With r2SCAN+rVV10, we obtain for the (10-2) surface of C6H6O4 (space group P21/m) (ending in half a plane of H over H (out of CH), C (out of C2O), O (out of H2O), O (out of C2H2O), C2H2 (out of C2H2O), 2 H (out of H2O), CO (out of C2O), C (out of CH), CO, half a plane of H and CO) a shift of the outer H atoms toward the vacuum, relative to the slab midplane of -0.87 Å.
With r²SCAN, we obtain for the (111) facet of monoclinic AlNbO4 (aluminum niobate) (space group P2/c) (O-terminated, with O and O beneath) an occupied surface-state level above the bulk VBM of 0.25 eV and a half the trace of the surface stress tensor (tensile positive) of 3.0 N/m.
With r²SCAN, we obtain for the (100) facet of tetragonal MgCdS2 (space group P-4m2) (MgCdS2-terminated, with MgCdS2 beneath) an averaged surface energy E_surf of 0.56 J/m^2, an occupied surface-state level above the bulk VBM of 0.12 eV and a half the trace of the mean surface stress tensor (tensile positive) of 0.0 N/m.
Calculations on the (10-11) facet of hexagonal Ir (iridium) (space group P6_3/mmc) (Ir-terminated, with Ir and Ir beneath) with r²SCAN yield an averaged surface energy E_surf of 2.74 J/m^2 and a half the trace of the mean surface stress tensor (tensile positive) of 4.0 N/m.